gallium antimonide-I, V_Sb, charge +1, atom: Sb with 4 Ga at 2.61 to 2.69 Å, 4.4 Å from the defect; r²SCAN; QTAIM atomic charge of Sb in the ground state: -0.31 e; defect-induced change in the Bader charge on antimony: 0.00 e
rutile (titanium dioxide), Co_Ti, charge +2, spin 3/2, about Cs symmetry, nucleus: O with 1 Co at 1.81 Å and 2 Ti at 2.22 to 2.24 Å, 2.57 Å from the atom with the most spin; DD-PBE0 on HSE06 geometries (remark: a lower, rearranged state exists); ¹⁷O Fermi contact term: -14.6 MHz; ¹⁷O anisotropic HFCC A_aniso (A∥ = A_iso + 2A_aniso): -35.0 MHz; ¹⁷O C_Q: -8.28 MHz; Voronoi spin population of the atom: 0.707 electrons
bare (010) surface of NiSi (space group Pnma, b < a and b < c), surface Ni atom (bonded to 3 Si, and to Si of the adsorbate; 0.1 Å below the adsorbate-free surface's top heavy atom) beside intact adsorbed SiH2, coverage 0.89 per nm²; r2SCAN ΔSCF on r2SCAN+rVV10 geometries (remark: its lab check passed, but had no case like this; the thin slab distorts; the surface is metastable, as it has a lower form; its calibration, in a metal, may not carry over; at best metastable, as a reacted form is lower; a bond of the surface opens); Ni 2p3/2 binding energy (referenced to the Fermi level, calibrated to one measured line): 853.06 eV
the gas-phase abstraction Ru(CH2CHCHCH2)(PhEt) + NH2 → Ru(cyclo[C(CHCH3)CHCHCHCHCH])(CH2CHCHCH2) + NH3, PhEt: ethylbenzene; PBE0-D3(BJ)//ωB97X-D3(BJ) (remark: the same calculation in ωB97M-V missed its lab check on activation energies); enthalpic barrier at 298 K from infinitely separated reactants along the doublet reaction path: 2.7 kJ mol⁻¹
SiH3Cl* dissociation to SiH3* + Cl* on the (110) face of Si-terminated Mo3Si carrying 3.7 PF3 per nm², 1.35 nm² cell; rev-vdW-DF2 (remark: not checked against measurements; the layer rearranges into a higher form than its reference, and a lower one may exist); ΔE_r (each adsorbed species calculated separately): -0.03 eV
Ru (ruthenium) [No. 194], in shear on (10-11) along [-12-10], other stresses relaxed; r²SCAN (remark: not checked against measurements; in r2SCAN an instability sets in before the peak); shear strain (engineering) at peak stress: 18.8 %
the reaction cyclo[C(CH2CH3)(SiCl2)CHCHCHCH]* → (EtCp)* + SiCl2* on Co/Si-terminated CoSi2(110); rev-vdW-DF2 (remark: this method missed its lab check); E_TS − E_IS, with the adsorbed reactant as initial state: 0.72 eV
amorphous In-Ga-Zn oxide (In:Ga:Zn = 2:1:3), Zn atom (bonded to 5 O; 2.53 Å from the defect) at interstitial H (charge -1; as a hydroxyl; nearest metals In at 2.3 Å, In at 2.5 Å, Zn at 2.5 Å, Zn at 2.6 Å and Zn at 2.7 Å); r²SCAN (remark: not checked against measurements; a learned potential made the glass; metals trap two of the electrons, and in HSE06 such forms are almost never as stable as charge +1; without the cell's charged background, about 0.2 eV higher per unit of positive charge; with the core hole its sign may differ); initial-state chemical shift of the Zn 1s binding energy from its mean in the defect-free film: -0.23 eV; initial-state chemical shift of the Zn 1s XPS binding energy from the same atom's defect-free value: -0.02 eV
amorphous In-Zn oxide (In:Zn = 2:1), H atom (neighbours In at 1.81 Å (which has 5 O), In at 1.91 Å (4 O); nearest O at 2.62 and 2.63 Å) at interstitial H (charge -1; as H on metal; nearest metals In at 1.8 Å, In at 1.9 Å, In at 3.0 Å, In at 3.4 Å and Zn at 3.7 Å); HSE06 on r2SCAN geometries (remark: such values missed their lab check, which had only other elements; a learned potential made the glass; usually not the lowest form at this charge; includes a lasting rearrangement of the glass); quadrupolar coupling C_Q(²H): 0.061 MHz; EFG asymmetry parameter η: 0.31
O_i near the a-HfO2/a-InGaZnO4 interface, 1.6 Å into the amorphous InGaZnO4 from interface 1, bonded to 1 In + 1 O + 1 Zn at charge 0, bonded to 1 Hf + 1 In + 1 Zn at charge -2, Fermi level at the VBM of amorphous InGaZnO4, against O2 molecules; HISS (remark: one site in one model; includes a wider rearrangement of the stack; not converged with the cell's size; not checked against measurements); formation energy for a defect charge of -2: 5.19 eV
Ni at the Σ7 (321)[-111] symmetric tilt grain boundary in bcc Mo, substituting for Mo, 2.69 solute atoms per nm²; LAK + Landauer transport (remark: the same calculation in r2SCAN missed its lab check on pure metals' clean boundaries; may not be converged); change in specific resistance relative to the clean grain boundary: 0.183 fΩ m²; AR: 0.985 fΩ m²; mean electron reflection probability: 53.0 %; Landauer conductance per unit area: 0.5382 ×10¹⁵ S/m²
bromellite (beryllium oxide), H_i-Li_Be, in its lowest form at each charge; HSE06 (remark: the pair may not be bound; not checked against measurements); ε(0/-2) − E_VBM at ΔV/V = -1.5% (hydrostatic): 6.396 eV; ε(0/-2) − E_VBM at ΔV/V = +1.5% (hydrostatic): 6.272 eV; defect level E(0/-2) − E_v, (001) biaxial strain of -2%: 6.421 eV; defect level E(0/-2) − E_v, (001) biaxial strain of +2%: 6.111 eV; defect level E(0/-2) − E_v in the most stable orientation, uniaxially stressed along [100] to -1% strain: 6.357 eV; defect level E(0/-2) − E_v in the most stable orientation, uniaxially stressed along [100] to +1% strain: 6.291 eV
the gas-phase protolysis Ir(acac)3 + CH3OH → Ir(CH3O)(acac)2 + Hacac, Hacac: acetylacetone (enol), acac: acetylacetonate; r2SCAN-D4//ωB97X-D3(BJ) (remark: the same calculation in ωB97M-V missed its lab check on activation energies; the saddle lies below the separated products); activation enthalpy ΔH‡ at 298 K for the singlet pathway from isolated reactants: 83.8 kJ mol⁻¹
rhombohedral lanthanum aluminate, Ti_Al; HSE06 (remark: this method missed its lab check on levels); PL band width W(300 K) for hole capture by the 0 state: 0.71 eV
a-GaZnO (Ga:Zn = 5:1), Ga atom (with a share of the trapped electrons; neighbours O at 1.89, 1.93 and 1.96 Å; H at 2.13 Å; nearest metal Ga at 2.51 Å; 1.59 Å from the defect) at an O vacancy holding one H (charge -1; as H on metal; the missing O was bonded to 3 Ga; nearest metals Ga at 1.6 Å, Ga at 2.1 Å, Ga at 2.2 Å, Zn at 3.2 Å and Ga at 3.6 Å); r²SCAN (remark: such values missed their lab check; a learned potential made the glass; metals trap two of the electrons); C_Q (e²qQ/h) of ⁷¹Ga: -20.6 MHz; EFG asymmetry parameter η: 0.71
4H-silicon carbide, Ti_Si-N_C, 4H polytype, charge 0, spin 1/2, on the hexagonal site of C and the quasi-cubic site of Si, about Cs symmetry, nucleus: Si with 4 C at 1.83 to 1.90 Å, 3.11 Å from the atom with the most spin, mean of 2 alike; HSE06 (remark: rough, as it's sensitive to the k-mesh; the isotropic part lacks core polarization); smallest-magnitude principal value of the ²⁹Si hyperfine tensor: -25.1 MHz; intermediate-magnitude principal value of the ²⁹Si hyperfine tensor: -25.6 MHz; ²⁹Si HF tensor principal value A_ii (largest in magnitude): -29.5 MHz
atomic phosphorus on Pd(100), 1.6 P atoms/nm², most stable site; rev-vdW-DF2; maximum host-atom displacement: 0.24 angstrom; strain energy in the host matrix: 0.44 eV
TaSi2 (tantalum disilicide) [No. 180], O_i, most stable site, O next to 2 Si, O taken from O2 gas; r²SCAN (remark: not checked against measurements); solution energy without ZPE correction: -0.08 eV; E_sol (with ZPE): -0.04 eV
bare (0001)-oriented cobalt surface, ordered monolayer of the alcohol C10H5F17O (R-OH → RO* + ½ H2, R = 1H,1H,2H,2H-perfluorodecyl), 3.17 molecules per nm², 1 per cell; r2SCAN+rVV10 on rev-vdW-DF2 geometries (remark: this kind of calculation missed its lab check; such changes were mostly too negative); overlayer-induced change in work function ΔW: -0.64 eV
SiO2(101) (α-cristobalite, single SiOH: 4.9 nm⁻²), O atom (in C8H23OSb2Si2; bonded to C and Sb; accepting an H bond from O) of the adsorbed product of the step O-Sb(OEt)2* + Sb(SiMe3)3 → O-Sb(OEt)(Sb(SiMe3)2)* + SiMe3(OEt) (earlier: Sb(OEt)3 binds at O-H and loses OEt as EtOH), coverage 0.61 per nm²; r2SCAN on r2SCAN+rVV10 geometries (remark: the product may have lower forms; less sure, as electrons probably drifted into a level that the hole pulls down); net Bader charge of the core-ionized oxygen atom, core-hole charge included: -0.71 e; adsorbate Bader electron gain in the core-hole state (overstates charge transfer): 0.13
O_i near the a-HfO2/a-In3GaZn2O8 interface, 5.1 Å into the amorphous HfO2 from interface 1, bonded to 2 Hf + 1 O at charge 0, bonded to 3 Hf at charge -2; r²SCAN (remark: one site in one model; shallow levels aren't counted; includes a wider rearrangement of the stack); stable defect charge at E_F − E_V = 0, with E_V that of a-In3GaZn2O8: 0.00 e; thermodynamically stable charge state for E_F at the a-In3GaZn2O8 CBM: -2 e
NH2 adsorbed on bare Cu(110), coverage 0.93 per nm², intact; r2SCAN+rVV10 (remark: this method missed its lab check); E_ad (negative values indicate attraction to the surface): -3.08 eV
amorphous InGaZnO_x (In/Ga/Zn molar ratio 5/1/3), O atom (bonded to 2 In and 2 Zn at 1.97 to 2.20 Å), defect-free, quenched sample 6; HSE06 on r2SCAN geometries (remark: such values missed their lab check; a learned potential made the glass); electric quadrupole coupling constant C_Q of the O-17 nucleus: 2.35 MHz
the reaction IrCl(CO)3* → Ir(CO)3* + Cl* on Si-terminated IrSi(011) (axes b < a < c) precovered with 19.1 Ir per nm², 1.57 nm² cell; harmonic transition-state theory on rev-vdW-DF2 (remark: this method missed its lab check on clean surfaces' barriers; may be too fast, as any rise to the separated fragments isn't counted); base-10 logarithm of the reactive sticking coefficient at 300 °C: 0.0
reaction Rh(PF3)* → Rh* + PF3* on Al/Rh-terminated RhAl(110) precovered with 11.9 Al per nm², 1.01 nm² cell; rev-vdW-DF2 (remark: this method missed its lab check on clean surfaces' barriers); E_TS − E_IS, with the adsorbed reactant as initial state: 0.69 eV; transition-state energy relative to the separately adsorbed products: 0.22 eV; ΔE_TS relative to the clean surface (gas-phase reference for both): -2.51 eV
TiSi (titanium monosilicide) [No. 62], cleavage along the (010) plane, FeB-type structure, axes b < c < a, cut between atomic planes 1.82 Å apart, with Ti and Si outermost on both sides; r²SCAN; surface broken bond density D_b: 30.8 per nm²; longitudinal elastic constant normal to the plane: 289 GPa
gaseous Se(NEt2)(OH), name: (diethylamido)(hydroxo)selenium; binary-encounter-Bethe (BEB) theory on Hartree-Fock orbitals with an ωB97M-V threshold (remark: not checked against measurements); Maxwellian-averaged ionization rate coefficient at an electron temperature of 2 eV: 5.6e-16 m³/s; Maxwellian-averaged ionization rate coefficient at an electron temperature of 3 eV: 3.9e-15 m³/s; Maxwellian-averaged ionization rate coefficient at an electron temperature of 5 eV: 2.4e-14 m³/s; Maxwellian-averaged ionization rate coefficient at an electron temperature of 10 eV: 1.2e-13 m³/s
pristine (100) face of TiN, ordered monolayer of the alcohol C10H5F17O (R-OH → RO* + ½ H2, R = 1H,1H,2H,2H-perfluorodecyl), 2.8 molecules per nm², 1 per cell; rev-vdW-DF2 (remark: this kind of calculation missed its lab check; such tilts were far too large); angle between the chain axis and the surface normal: 48 degrees
single Mo adatom on the mixed Mo–Si-terminated C11b MoSi2(110) surface, ideal cut; RPBE + transition-state theory with r2SCAN vibrations (remark: the same calculation in r2SCAN missed its lab check on pure metals' adatoms; its lowest form is Mo on Si's site plus Si adatom; uses lower magnetic states in which it wasn't relaxed; this ideal face wouldn't be stable in equilibrium; may not be converged with the cell's size); log10 of the surface mass-transport diffusivity δD (cm³/s) at 100 °C across [-110], stoichiometric crystal: -55.0; log10 of the surface mass-transport diffusivity δD (cm³/s) at 300 °C across [-110], stoichiometric crystal: -39.3; log10 of the surface mass-transport diffusivity δD (cm³/s) at 400 °C across [-110], stoichiometric crystal: -34.9
pristine (10-10) face of GaN, ordered monolayer of the phosphonic acid C6H7O3P (R-PO(OH)2 → RPO3H* + H*, R = phenyl, H* on a surface anion); rev-vdW-DF2 (remark: not checked against measurements; a small difference, which magnifies errors; at one density or more, protons moved, so the layer isn't quite the equation's product); reaction energy per additional molecule as coverage goes from 2.43 to 3.04 nm⁻² (negative if favourable): -5.9 eV; reaction energy per additional molecule as coverage goes from 3.04 to 4.06 nm⁻² (negative if favourable): -2.0 eV
[MoO2(C2HO4)2(C2O4)]2- in aqueous media, octahedral, singlet, ligand bound by 4 carboxyl O, protonated at carboxyl O ×2; ligand, in any protonation state: oxalate; B3LYP-D4/C-PCM with 12 explicit outer waters; mean Mo–O_carboxyl distance: 2.110 angstrom; average Mo–O(oxo) bond length: 1.700 angstrom; total number of HBs donated to the outer solvating waters: 0.00; number of hydrogen bonds accepted from outer-sphere water molecules: 8
Al2O3(0001) (α phase, clean surface), ordered monolayer of the phosphonic acid C7H9O3P (R-PO(OH)2 → RPO3H* + H*, R = benzyl, H* on a surface anion), 2.56 molecules per nm², 1 per cell; BEEF-vdW on rev-vdW-DF2 geometries (remark: this kind of calculation missed its lab check; such changes were mostly too negative; protons moved, so the layer isn't quite the equation's product; includes a rearrangement of the surface); vacuum level shift ΔE_vac on coating, excluding band bending: -0.10 eV